Computed values

| Compound | Symmetry | System | Method | Remark | Result | experiment |
|---|---|---|---|---|---|---|
| VBO4 | I-4 | - | an optimally tuned hybrid | - | calculated energy band gap 5.42 eV | - |
| CsNaPdP2 | Cmcm | - | r2SCAN+rVV10 | - | density 4.34 g/cm^3; cohesive energy per atom 3.31 eV per atom | - |
| bismuth telluride (Bi2Te3) | R-3m | - | PBE | - | enthalpy of formation -0.24 eV per atom | formation enthalpy -78.2 kJ/mol |
| K2TlAs5S9 | P1 | - | an optimally tuned hybrid with spin-orbit coupling | - | calculated energy band gap 2.91 eV | - |
| LuGaC | Cmcm | - | r2SCAN | - | total magnetic moment per atom 0.00 μB/atom | - |
| SbAsO4 | P21/m | - | r2SCAN | - | enthalpy of formation -1.37 eV per atom | - |
| CsHg4P3 | Amm2 | - | r2SCAN | - | atomic volume 30.3 Å³/atom | - |
| MgPd2Cd2 | I4/mmm | - | r2SCAN | - | atomic volume 17.3 Å³/atom | - |
| SiOSe | P21/c | - | r2SCAN+rVV10 | - | maximum zone-center phonon frequency without the nonanalytic correction 1099 cm^-1; wavenumber of the most intense Raman band in the 120–400 cm⁻¹ region 329 cm^-1; Raman scattering efficiency of the strongest peak in the 120–400 cm⁻¹ range 256.9 10⁻⁹ per cm and steradian; combined scattering efficiency of all Raman peaks from 120 to 400 cm⁻¹ (longitudinal optical phonons omitted) 693.6 10⁻⁹ per cm and steradian; Raman area ratio A_peak/A_total (strongest peak within 120–400 cm⁻¹ over full spectrum) 19 % | - |
| D019 Mg0.75Cd0.25 | - | - | r2SCAN | - | enthalpy of formation -0.08 eV per atom | formation enthalpy -22 kJ/mol for Mg3Cd (D019) |
| TlHS | Cmc21 | - | vdW-DF-cx | - | atomic volume 21.2 Å³/atom | - |
| SrBrO2(ClO2) | Cm | - | r2SCAN | - | density 3.73 g/cm^3; energy relative to competing phases 316 meV per atom; cohesive energy per atom 3.09 eV per atom | - |
| LiYI4 | P2/m | - | r2SCAN+rVV10 | - | atomic volume 36.9 Å³/atom | - |
| Zn3WN4 | P-43m | - | LDA | - | density 7.80 g/cm^3 | - |
| pyrochlore yttrium dititanate | Fd-3m | - | HSE06 | - | calculated energy band gap 4.50 eV | - |
| Mg2GaB2 | P63/mmc | - | r2SCAN | - | enthalpy of formation -0.13 eV per atom | - |
| CsSnTaS5 | P1 | - | r2SCAN+rVV10 | - | ε(0) 12.1 | - |
| BaAu5 | P6/mmm | - | r2SCAN | - | enthalpy of formation -0.49 eV per atom | - |
| HfSeS | P-3m1 | temperature: 300 | Boltzmann equation in PET-MAD, on a structure that the potential relaxed and DFT didn't | - | off-diagonal share of the lattice thermal conductivity at 300 K in an MLIP-based BTE calculation 1 %; MLIP-BTE ratio of four-phonon to total scattering for heat-conducting modes at T = 300 K 9 %; phonon mean free path at which the normalized cumulative κL reaches 0.5 (BTE with an MLFF, T = 300 K) 62.2 nm | - |
| Be2Ti3N4 | R-3m | - | PBE | - | atomic volume 8.6 Å³/atom | - |
| TlPbTe2Cl2 | P-1 | - | r2SCAN+rVV10 | - | width of the hyperbolic energy window 2.09 eV; CIELAB chroma C*ab 38; color coordinate L* 75; red–green coordinate a* 6; CIE b* 38; minimum plasma energy over polarizations 0.09 eV | - |
| CsHfF5 | C2/m | - | r2SCAN | without LO-TO splitting | maximum zone-center phonon frequency (no LO-TO splitting) 605 cm^-1 | - |
| Ni2BeSi2 | P-3m1 | - | r2SCAN | - | electrical resistivity of a square nanowire 8 nm wide at 300 K (r2SCAN) 21.9 μΩ·cm | - |
| BaAl2ThO6 | P4/mmm | - | r2SCAN | - | total magnetic moment per atom 0.00 μB/atom | - |
| ZrPtP | P-6m2 | - | PBE | - | atomic volume 17.1 Å³/atom | - |
| Ba3Ga2N4 | Pnna | - | r2SCAN | - | density 6.15 g/cm^3; energy relative to competing phases -21 meV per atom; cohesive energy per atom 4.16 eV per atom | density 6.148 g/cm³ (orthorhombic, calculated from X-ray cell) |
| CaBeAs2 | P4/nmm | - | r2SCAN+rVV10 | - | density 4.39 g/cm^3; energy relative to competing phases 18 meV per atom; cohesive energy per atom 3.85 eV per atom; density of states at the Fermi level 0.13 per eV per atom | - |
| LiZnAl | Imma | - | r2SCAN | - | enthalpy of formation -0.15 eV per atom | - |
| Zr2HS3Cl3 | Cm | - | r2SCAN | - | calculated direct gap Eg^dir 2.77 eV | - |
| Eu2CuCoO6 | C2/m | - | r2SCAN+U | - | calculated energy band gap 0.00 eV | - |
| C14 HfAl2 | P63/mmc | - | PBEsol, Reuss's bound at 300 K | - | bulk modulus in the Reuss approximation at 300 K calculated with the PBEsol functional 119.7 GPa | - |
| Tl3Se2 | R-3m | - | r2SCAN with the coupling to phonons | - | γ (r2SCAN) 7.90 mJ/(mol K²) | - |